Ag₃In, (101̄0) thin film, about 8 Å thick, with gold in place of the outermost indium; PBEsol; nearest-neighbor distance averaged over all atoms 2.812 angstrom; height difference Δz between the highest and lowest atoms 5.999 angstrom; distance from a substituted site to the nearest host atom in the film 2.800 angstrom
ordered Hf₀.₅Zr₀.₅Se₁.₅S₀.₅, freestanding sheet; PBEsol; nearest-neighbor distance averaged over all atoms 2.598 angstrom; height difference Δz between the highest and lowest atoms 3.195 angstrom; a-axis length 3.699 angstrom; b 6.392 angstrom; mean separation ⟨d⟩ between sulfur and its 3 closest neighbors 2.534 angstrom; mean separation ⟨d⟩ between selenium and its 3 closest neighbors 2.668 angstrom
HfSe₄Sn (space group C2); PBE; CBM effective mass 0.59 m_e
ordered PtNiSi₀.₅Ge₁.₅ (space group I4mm); PET-OMat-S (machine-learned potential); polycrystalline shear modulus in the Voigt-Reuss-Hill approximation 41.27 GPa; modulus of elasticity (Hill average) 112.7 GPa; frequency of the highest optical mode at Γ in the computed cell 297.9 cm⁻¹; E_mix (ref. PtNiSi₂ and PtNiGe₂, both P4mm) 8.444 meV per atom